DFT results

formula & symmetry & functional & result \\
\hline
orthorhombic La$_{5}$Sb$_{4}$Te & Immm, No. 71 & r2SCAN+rVV10 & La-5d N(E$_{F}$) per eV per La atom 0.40; La-4f N(E$_{F}$) per eV per La atom 0.054; Sb-5s N(E$_{F}$) per eV per Sb atom 0.001; Sb-5p N(E$_{F}$) per eV per Sb atom 0.070; Te-5s N(E$_{F}$) per eV per Te atom 0.001; Te-5p N(E$_{F}$) per eV per Te atom 0.037 \\
tetragonal TiNi$_{9}$Ge$_{2}$ & P4/mmm, No. 123 & DFT-r2SCAN & ω$_{p}$ 2.05 eV; Fermi velocity v$_{F}$ (rms) 1.94 ×10⁵ m/s; interconnect figure of merit ρλ 26.7 ×10⁻¹⁶ Ω m²; lowest plasma frequency ω$_{p}$ 1.99 eV; plasma frequency along the direction where it is highest 2.08 eV; resistivity × MFP along the best axis 26.2 ×10⁻¹⁶ Ω m² \\
tetragonal V$_{5}$CrGa$_{2}$ & I4/mmm, No. 139 & DFT-r2SCAN & elastic stiffness constant C$_{11}$ 307 GPa; elastic stiffness constant C$_{12}$ 90.3 GPa; elastic stiffness constant C$_{13}$ 111 GPa; elastic stiffness constant C$_{33}$ 223 GPa; elastic stiffness constant C$_{44}$ 107 GPa; elastic stiffness constant C$_{66}$ 90.5 GPa \\
orthorhombic FeNiPt$_{2}$ & Cmmm, No. 65 & DFT-r2SCAN & density of states at the Fermi energy including spin-orbit interaction 0.79 per eV per atom; binding energy per atom relative to free atoms (SOC included) 5.10 eV atom⁻¹ \\